According to r2SCAN+rVV10, the etch step (*O)2Si(OH)2 + HF(g) + MeOH(g) → (*O)2SiF(OH) + CH3OH(g) + H2O(g) (HF replacing OH, with MeOH as the proton's relay) on α-quartz SiO2(0001) with 9.7 geminal OH groups per nm² (surface unit cell of 1.44 nm²) has a d_Si-F (new bond, product) of 1.58 angstrom.
At the r2SCAN+rVV10 level, the etch step (*N)2SiF2 + HF(g) + H2O(g) → (*N)SiF3 + *NH + H2O(g) (HF breaking the Si-N back bond, with H2O as the proton's relay; once the site has reacted with 1 HF) on amorphous Si3N4 functionalized with NH2 (4.3/nm²) and NH (4.3/nm²) (at the Si atom initially bonded to two F (1.59, 1.61 Å) and two N (1.73, 1.75 Å), 1.73 Å bond cleaved, 1.16 nm² surface cell) (remark: its edge-sharing tetrahedra may be unusually reactive; one patch of a glass that a learned potential made; one site of one small amorphous model; the surface is metastable, as it has a lower form) shows an equilibrium length of the product's new Si-F bond of 1.58 angstrom and an equilibrium length of the product's new N-H bond of 1.02 angstrom.
According to r2SCAN+rVV10, the etch step (*Ge)2(*GeH)SiH + F2(g) → (*Ge)(*GeH)SiHF + *GeF (F2 breaking the Si-Ge back bond; Ge in place of three of the site's Si neighbours) on Si(100)-(2×1) slab fully H-capped at the dimers, one H per dimer atom (surface unit cell of 1.18 nm²) has a d_Si-F (new bond, product) of 1.60 angstrom and a d_Ge-F (new bond, product) of 1.80 angstrom.